{"compound": "Ba-Ir-Pt-Au compound Ba₆IrPtAu₂", "space_group": "R3, rhombohedral", "system": "Hg(Au) (site 2 of 2), 25% Hg doping", "method": "r2SCAN meta-GGA", "average DOS within approximately ±0.4 eV of the Fermi level [states/eV per atom]": 0.650}
{"compound": "Ca-Cu-Zn compound CaCu₄Zn₄", "space_group": "I4/m, tetragonal", "system": "(101) surface, film 7.6 angstroms in thickness", "method": "PBEsol+D3(BJ)", "remark": "doubtful", "average DOS within approximately ±0.2 eV of the Fermi level [states/eV per atom]": 0.432}
{"compound": "MgHgSe₂ (magnesium mercury selenide)", "space_group": "Pmn2₁, orthorhombic", "method": "WC", "formation enthalpy [eV per atom]": -0.77}
{"compound": "ZrNb₂N (zirconium niobium nitride)", "space_group": "P4/nmm, tetragonal", "system": "(101) surface, film 9.4 angstroms in thickness", "method": "MS-B86bl", "work function Φ [eV]": 3.58}